First-principles data

* MoO2I adsorbed on Mo(110) precovered with 10.7 O per nm², 1.12 nm² cell: rev-vdW-DF2 (remark: this method missed its lab check on clean surfaces; the layer rearranges into a higher form than its reference, and a lower one may exist; a bond is so stretched that an adsorbate may be little more than its pieces; an adsorbed state may be short-lived; the layer has a lower arrangement that the search missed) E<sub>ads</sub> − E<sub>ads</sub>(clean surface), positive if weaker 2.09 eV
* CH<sub>3</sub>OH adsorbed on the Ru(0001) surface with 1.3 preadsorbed EtCp ligands per nm², surface cell area 1.59 nm²: rev-vdW-DF2 (remark: this method missed its lab check on clean surfaces; the clean surface's cell may differ in width) E<sub>ads</sub> − E<sub>ads</sub>(clean surface), positive if weaker 0.11 eV